Formula, Space group, Theory, Result
ordered Sr0.5Ca0.5In2O4, R3m, r2SCAN, √⟨u²⟩ per Cartesian component for Sr at 0 K 0.040 angstrom; √⟨u²⟩ per Cartesian component for Ca at 0 K 0.046 angstrom; √⟨u²⟩ per Cartesian component for In at 0 K 0.035 angstrom; √⟨u²⟩ per Cartesian component for O at 0 K 0.057 angstrom
antiperovskite SnMn3N, -, r2SCAN, √⟨u²⟩ per Cartesian component for Mn at 0 K 0.044 angstrom; √⟨u²⟩ per Cartesian component for Sn at 0 K 0.035 angstrom; √⟨u²⟩ per Cartesian component for N at 0 K 0.055 angstrom
LiRaYS3, Cmcm, r2SCAN, √⟨u²⟩ per Cartesian component for Li at 0 K 0.083 angstrom; √⟨u²⟩ per Cartesian component for Ra at 0 K 0.037 angstrom; √⟨u²⟩ per Cartesian component for Y at 0 K 0.039 angstrom; √⟨u²⟩ per Cartesian component for S at 0 K 0.053 angstrom
AuAgY2O4, P-6m2, r2SCAN, √⟨u²⟩ per Cartesian component for Ag at 0 K 0.049 angstrom; √⟨u²⟩ per Cartesian component for Y at 0 K 0.039 angstrom; √⟨u²⟩ per Cartesian component for Au at 0 K 0.037 angstrom; √⟨u²⟩ per Cartesian component for O at 0 K 0.055 angstrom